Calculated properties

GGA-PBEsol run on PdRu₃Sc₄ [P4/mmm, #123], Pt at the Pd position (PtPd), substituted fraction x = 1/4 finished: substitution energy = -0.67 eV
r²SCAN run on NbTi₂Zr₃N₆ [P3m1, #156], vanadium at the Nb position, substituted fraction x = 1/4 (remark: doubtful: the cells may differ in a second way, such as a distortion that only some of them made, so their differences needn't come from the stated change) finished: substitution energy = -0.16 eV
rVV10 run on Al₃Pt₂ [P-3m1, #164] finished: density of states within about 0.4 eV of the Fermi level = 0.191 states/eV per atom
DFT-LDA run on Ni₉VSc₂ [P4/mmm, #123], Nb at the vanadium position (Nb_V), substituted fraction x = 1/4 finished: density of states within about 0.4 eV of the Fermi level = 0.713 states/eV per atom
EAM (force field) run on Pd₉Co₁₉Fe₂ [P-62m, #189], dopant pair: middle finished: interaction energy of the pair (negative for attraction) = 0.003 eV
BLYP run on La4Ag6CuNi [Fmm2] finished: density of states within about 0.4 eV of the Fermi level = 0.737 states/eV per atom
r²SCAN run on CdMg₅YLa [P4/mmm, #123] finished: bulk modulus = 42 GPa
GGA-PBEsol run on SnCu₃ [I4/mmm, #139] finished: density of states within about 0.2 eV of the Fermi level = 0.239 states/eV per atom, mean Fermi velocity = 9.840 10⁵ m/s